DFT results

- gaseous SnF4(C2H4)⁻, doublet, in loosely held pieces, anion of: (ethylene)tetrafluorotin: ωB97X-D3(BJ) distance between the closest pair of tin and fluorine atoms 1.945 Å, distance between the closest pair of tin and carbon atoms 4.319 Å